Ga₃Se₂S (P3m1, trigonal), biaxially strained by +1.5% in the (0001) plane by HSE06+D3 → electron effective mass m* 0.21 m₀
As₂O₃ (arsenic trioxide) (R3m, rhombohedral) by SCAN+rVV10 → electron effective mass m* 0.42 m₀
monoclinic Cu₂SiS₃ (Cc, monoclinic), shear strain of +1.8% between the [100] and [010] directions by DFT-r2SCAN → electron effective mass m* 0.27 m₀
Ga₃N₂P (Cmc2₁, orthorhombic) by DFT-HSE06 → electron effective mass m* 0.18 m₀
LaYO₃ (lanthanum yttrium oxide) (R3̄, rhombohedral), biaxially strained by +1.5% in the (112̄0) plane by DFT-HSE06 → electron effective mass m* 0.52 m₀
C6H8Cl2N2Pd (P2/c) by DFT-HSE06 → electron effective mass m* 1.64 m₀
SrGe₂I₆ (C2/m, monoclinic) by mBEEF → electron effective mass m* 0.53 m₀
BaTiO₃ (barium titanate) (Amm2, orthorhombic) by WC → electron effective mass m* 0.67 m₀ [expt.: BaTiO3 (P4mm): electron mass = 6.5 m_e]
C₈H₁₀ (P2₁/c, monoclinic) by rVV10 → electron effective mass m* 2.13 m₀
CsNa2As (Pmmn) by DFT-r2SCAN → electron effective mass m* 0.15 m₀
CsCoS₂ (R3m, rhombohedral), keeping the CsIrS₂ lattice by DFT-r2SCAN → electron effective mass m* 0.67 m₀
C₁₂H₁₀P₂Te₂ (P1, triclinic), pressurized to 6 GPa by rVV10 (remark: doubtful: the gap is so narrow that the bands may be inverted) → electron effective mass m* 2.07 m₀